Within ωB97M-V//ωB97X-D3(BJ), the C2H5 + H⁻ channel of DEA to gaseous C2H6 (parent molecule: ethane) (remark: not checked against measurements) is found to have a 0 K thermochemical threshold energy of 3.50 eV.
Within r2SCAN-D4//ωB97X-D3(BJ), the gas-phase dissociative ionization e⁻ + iPrOH → OiPr + H⁺ + 2 e⁻ (parent molecule: isopropanol) is found to have a 0 K thermochemical threshold energy of 17.83 eV.
Within r2SCAN-D4//ωB97X-D3(BJ), ion-pair production in the gas phase (e + HfO(OH)2 → Hf(OH)2⁺ + O⁻ + e) (remark: not checked against measurements) is found to have a 0 K thermochemical threshold energy of 12.04 eV.
the gas-phase dissociative electron attachment e⁻ + Fe(CO)2(NO) → Fe(CO)2⁻ + NO was studied in B2GP-PLYP-D3(BJ)//ωB97X-D3(BJ) (remark: not checked against measurements; a ground state's spin is unsure), where its 0 K thermochemical threshold energy equals 0.87 eV.
Within r2SCAN-D4//ωB97X-D3(BJ), the gas-phase ion-pair formation e⁻ + SnCl2(C2H4) → SnCl(C2H4)⁺ + Cl⁻ + e⁻ (remark: not checked against measurements) is found to have a 0 K thermochemical threshold energy of 7.01 eV.
the gas-phase ion-pair formation e⁻ + SiCl3(NHtBu) → SiCl2(NHtBu)⁺ + Cl⁻ + e⁻ was studied in PBE0-D3(BJ)//ωB97X-D3(BJ) (remark: not checked against measurements), where its 0 K thermochemical threshold energy equals 7.83 eV.
Within CCSD(T)//ωB97X-D3(BJ), the gas-phase dissociative ionization e⁻ + nPr → CH3CH2CH + H⁺ + 2 e⁻ (parent molecule: propyl radical) (remark: not checked against measurements; a ground state's spin is unsure) is found to have a 0 K thermochemical threshold energy of 18.19 eV.
the gas-phase dissociative ionization e⁻ + HfF4(SMe2) → HfF4⁺ + Me2S + 2 e⁻ was studied in ωB97M-V//ωB97X-D3(BJ) (remark: not checked against measurements), where its 0 K thermochemical threshold energy equals 14.80 eV.